* wurtzite CoO(0001) with 5.7 bridging OH per nm² (a model of cobalt's native oxide), H2O adsorbed on a full inhibitor layer of butanethiol (bound by BuSH + OH* → C4H9S* + H2O; 5.7 per nm²), 1.40 nm² cell, gas at 10 Pa: transition-state theory on rev-vdW-DF2//r²SCAN+rVV10 (remark: r2SCAN+rVV10 missed its lab check on layers' densities and losses; includes a rearrangement of the surface; may be too slow, as its settled product isn't used; this method nearly closes the oxide's gap) log₁₀ of the equilibrium fractional surface coverage of the undissociated molecule at 250 °C, reactions excluded -14.1